Compound & Space group & System & Method & Remark & Result \\
\hline
reaction TaF2(g) → TaF(g) + F(g) & - & - & CCSD(T)//ωB97X-D3(BJ) & not checked against measurements; a ground state's spin is unsure; spin-contaminated & bond strength (BDE, 0 K) 6.45 eV \\
cluster of 4 Pt atoms on a WSe2 monolayer & - & minimum-energy configuration found, non-reacted with the surface & r2SCAN+rVV10 & this method missed its lab check & energy gain per atom on clustering of isolated adatoms (positive if clustering is favourable) 1.13 eV; E_(N−1) + E_1 − E_N (adsorbed clusters and isolated adatom) 2.12 eV; formation energy per atom relative to the bulk metal 2.31 eV; average binding energy per atom of the supported cluster, free-atom reference (positive = bound) 3.80 eV; energy cost of dividing into two surface-bound clusters with 2 and 2 atoms 3.62 eV \\
lead-doped HfO2, antipolar orthorhombic phase (Pbca), 3.12% of cation sites doped, 1.56% of oxygen sites vacant as compensation & - & zero stress, one Hf31PbO63 special quasirandom structure (SQS) & r2SCAN meta-GGA & not checked against measurements & energy above the polar orthorhombic phase (Pca2_1) -12.1 meV per formula unit \\
underdense amorphous InGaZnO4 of density 4.75 g/cm³ & - & O atom (bonded to 2 In, 1 Ga and 1 Zn at 1.90 to 2.30 Å), quenched, defect-free, sample ID 2 & r2SCAN with semicore states & such values missed their lab check; a learned potential made the glass & oxygen-17 quadrupolar coupling C_Q -1.05 MHz \\
gas-phase DEA reaction AlCl(NiPr2) + e⁻ → Al(NiPr2) + Cl⁻ & - & - & B2GP-PLYP-D3(BJ)//ωB97X-D3(BJ) & not checked against measurements & reaction threshold energy from thermochemistry at 0 K -0.18 eV \\
Ag segregated at the Σ5 (310)[001] symmetric tilt grain boundary in fcc Cu & - & one segregated atom for every 0.81 nm² of boundary & r2SCAN meta-GGA & only its sign was checked against measurements & ΔW_sep per solute atom (Rice-Wang), solute at the most stable site of either fracture surface, negative for embrittlement -0.06 eV; change in work of separation per unit area (solute at its most stable site on either fracture surface) -0.01 J/m² \\
gas-phase reaction MoOF4 + SiH3OH → Mo(OSiH3)(OH)F4 & - & second reactant: a molecular model of a lone silanol, in its smallest model; surface modeled: silica & transition-state theory with Eckart tunneling on PW6B95-D3(BJ)//ωB97X-D3(BJ) (ωB97X-V for some structures) & not checked against measurements & log10 k at 100 °C (high-pressure limit, k in cm³ molecule⁻¹ s⁻¹) -26.8; log10 k at 200 °C (high-pressure limit, k in cm³ molecule⁻¹ s⁻¹) -24.4; log10 k at 300 °C (high-pressure limit, k in cm³ molecule⁻¹ s⁻¹) -22.7; log10 k at 400 °C (high-pressure limit, k in cm³ molecule⁻¹ s⁻¹) -21.5 \\
Hf0.5Zr0.5O2 in the polar orthorhombic Pca2_1 structure with Al replacing 6.25% and Ce replacing 3.12% of the cations, charge-balanced by vacancies on 1.56% of the O sites & - & zero external stress, one Zr15Hf14Al2CeO63 SQS supercell, one domain, index 1 for the long axis and 3 for the polar axis, pointing along P relative to fluorite & r2SCAN+rVV10 & not checked against measurements & elastic modulus C44 83 GPa; elastic modulus C55 72 GPa; elastic modulus C66 112 GPa \\
Rh & No. 225 & germanium on a lattice site & RPBE + defect scattering theory & - & residual resistivity per atomic percent in the dilute limit 3.42 μΩ cm per at.% \\
methylated amorphous SiO2 (a model of SiOCH), with 2.8 Si-CH3 and 1.4 OH per nm² & - & reaction O-H* + Hf(MeCp)2Me2 → O-Hf(MeCp)Me2* + MeCpH (Hf(MeCp)2Me2 = dimethylbis(methylcyclopentadienyl)hafnium), 1.45 nm² cell, gas at 10 Pa & transition-state theory on rev-vdW-DF2//r2SCAN+rVV10 & this method missed its lab check on sticking probabilities; one patch of a glass that a learned potential made; the slab may have a lower form; with estimated vibrations & base-10 logarithm of the per-site net rate in s⁻¹ at 150 °C, assuming no competing reactions -9.5; base-10 logarithm of the per-site net rate in s⁻¹ at 250 °C, assuming no competing reactions -8.2; base-10 logarithm of the per-site net rate in s⁻¹ at 350 °C, assuming no competing reactions -7.3; base-10 logarithm of the per-site net rate in s⁻¹ at 450 °C, assuming no competing reactions -6.6 \\
polar orthorhombic HfO2 & No. 29 & silicon at the hafnium position, most favourable atomic arrangement for each defect charge & r2SCAN meta-GGA & the supercell may bias an open shell's anisotropy; not checked against measurements & P_min (q = -1, E_F at VBM), lowest principal value of the elastic dipole tensor P_ij (P > 0 for expansion) 2.3 eV; elastic dipole tensor, middle principal component, q = -1, E_F at VBM, positive if the defect expands the lattice 4.1 eV; elastic dipole tensor, max. principal value (q = -1, E_F at VBM, > 0 for expansion) 6.6 eV \\
the aqueous reaction CH3COOH + Si(OH)3(OSi(OH)3) → Si(OH)3(OC(O)(CH3)) + Si(OH)4 & - & undissociated molecules at 1 mol/L in pure water, no explicit solvent & DLPNO-CCSD(T)/CBS//B3LYP-D4 plus ωB97M-V/SMD solvation & checked against only a few measurements & free energy of reaction ΔG_r (T = 25 °C) 24.3 kJ/mol \\